Task: estimate the rev-vdW-DF2 result for 2H-tantalum disulphide (+3% [11̄00] uniaxial strain, lateral dimensions fixed).
Answer: mean density of states in a window of roughly ±0.2 eV centred on EF 0.824 states/eV per atom, E_strain 10.75 meV/atom and applied uniaxial stress (σ > 0 for tension) 5.821 GPa

Task: estimate the LDA result for Te (space group P3121) (at 2 GPa).
Answer: calculated bandgap energy 0.0 eV
Experimentally, Te (P3121) at ambient pressure has a band gap of 0.33 eV (298 K).

Task: estimate the MACE-MPA-0 (machine-learned potential) result for Ir₂InAl (space group P4/mmm).
Answer: B0 221 GPa

Task: estimate the WC result for Al₄PAs₂Sb (space group P4̄2m) (in the Ga₄PAs₂Sb lattice).
Answer: calculated bandgap energy 0.5 eV

Task: estimate the r2SCAN result for Rb₂ZrF₄Cl₂ (space group C2/m) (remark: without LO-TO splitting).
Answer: highest phonon wavenumber at q = 0 (without LO–TO splitting) 557 1/cm

Task: estimate the PET-OMat-S+D3(BJ) (machine-learned potential) result for Li₂InGaO₄ (space group I4̄) (under 12 GPa).
Answer: lowest Γ-point phonon frequency excluding acoustic modes (imaginary reported as negative) 130.6 1/cm

Q: What does HSE06 give for Ti3Mo5 (space group Amm2)?
A: The atomic volume is 16 Å^3/atom.

Task: estimate the MACE-MPA-0 (machine-learned potential) result for PSN (Pb₂ScNbO₆) (space group P4/mmm).
Answer: ΔEf -2.4 eV atom⁻¹

Task: estimate the PBEsol+DMFT result for iron dioxide (FeO₂) (space group P4₂nm) (+1.6% [100] uniaxial strain, lateral dimensions fixed).
Answer: largest local d moment surviving at long times in the paramagnet 2.094 Bohr magnetons and largest instantaneous d-electron local moment 2.506 Bohr magnetons

Q: What does HSEsol give for NbCo3Al2 (space group P4/mmm) (at 5 GPa)?
A: The atomic volume is 11 Å^3/atom.

Task: estimate the r2SCAN result for Al3GaS6 (space group P1).
Answer: mh* (harmonic average over directions) 1.537 m_0, Γ-point frequency of the computational cell's topmost phonon branch 503.9 1/cm and mixing energy relative to Ga₂S₃ and Al₂S₃ in the Cc structure 1.682 meV/atom

Task: estimate the PBEsol+D3(BJ) result for Al₂SbAs (space group P4̄m2) ((1,1) superlattice) (remark: doubtful: it includes the strain energy of another functional's geometry).
Answer: ΔEf -0.2 eV atom⁻¹

Task: estimate the r2SCAN+D3(BJ) result for zinc metagermanate ilmenite.
Answer: calculated lowest direct band-gap energy E_dir 3.294 eV

Task: estimate the vdW-DF2 result for RuCuGa₂ (space group P4/mmm) (in the RuIrGa₂ lattice) (remark: doubtful).
Answer: mean magnitude of the group velocity on the Fermi surface 5.146 10⁵ m/s

Q: What does DD-RSH-CAM give for AgCNS (space group C2/c) (+3% shear, axes [010] and [100])?
A: The calculated lowest direct band-gap energy E_dir is 4.830 eV.

Q: What does WC give for LuGa₂AlO₆ (space group R3̄)?
A: The mh* (harmonic average over directions) is 2.190 m_0.

Task: estimate the optB88-vdW result for YOs₂Al₂B (space group P4/mmm).
Answer: atomic volume 16 Å^3/atom

Task: estimate the PET-OMAD-S (machine-learned potential) result for Cu₂GeSe₂Te (space group Imm2) (remark: without LO-TO splitting).
Answer: highest phonon wavenumber at q = 0 (without LO–TO splitting) 251 1/cm

Q: What does AM05 give for Zr2SiGe (space group Pmn21) (remark: doubtful: it includes the strain energy of another functional's geometry)?
A: The ΔEf is -1.0 eV atom⁻¹.

Q: What does PET-OMat-S (machine-learned potential) give for Ca₄PtPd (space group C2/m)?
A: The ΔEf is -0.5 eV atom⁻¹.

Task: estimate the PBEsol result for Ba₄Pb₂BiAsSb₂ (space group Pm) (remark: without LO-TO splitting).
Answer: highest phonon wavenumber at q = 0 (without LO–TO splitting) 168 1/cm

Q: What does r2SCAN give for Mg₅PdGa (space group P4/mmm)?
A: The calculated bandgap energy is 0.0 eV.

Q: What does rVV10 give for K₂ThBr₆ (space group P3̄1m) (remark: without LO-TO splitting)?
A: The highest phonon wavenumber at q = 0 (without LO–TO splitting) is 170 1/cm.

Q: What does HSE06 give for Ge₅SSeTe₃ (space group Cm)?
A: The lowest Γ-point phonon frequency excluding acoustic modes (imaginary reported as negative) is 39.97 1/cm.

Task: estimate the WC result for Cs₂LiAlH₆ (space group P3̄m1).
Answer: CBM effective mass 0.43 m_0

Task: estimate the PBEsol result for InGa₅N₄As₂ (space group P1).
Answer: ΔEf -0.2 eV atom⁻¹

Q: What does r2SCAN give for MgGa₂SiN₄ (space group I4̄2m) ((001) in-plane biaxial strain of -3%)?
A: The a-axis length is 4.404 Å, the cell length c is 8.821 Å, the ρ is 4.811 g/cc, the average distance from each atom to its closest neighbor is 1.829 Å, the min. Si–1NN distance is 1.746 Å and the maximum first-shell bond length around silicon is 1.746 Å.

Q: What does LDA give for RuNi₂Ge₄ (space group R3̄m)?
A: The calculated bandgap energy is 0.0 eV.

Task: estimate the r2SCAN+D3(BJ) result for Ti3N2 (space group R-3c).
Answer: ΔEf -1.7 eV atom⁻¹

Task: estimate the DSH result for GaAlB₂N₄ (space group R3m) ((0001) in-plane biaxial strain of +0.5%).
Answer: calculated bandgap energy 4.9 eV

Task: estimate the MACE-MPA-0 (machine-learned potential) result for CaGe₄O₉ (space group C2) ((010) in-plane biaxial strain of -0.5%).
Answer: atomic volume 13 Å^3/atom

Task: estimate the LDA result for Ni2PdSn (space group P4/mmm) (remark: doubtful: the average over energy may be far from the value at the Fermi level itself, and can even change the other way).
Answer: mean density of states in a window of roughly ±0.4 eV centred on EF 0.709 states/eV per atom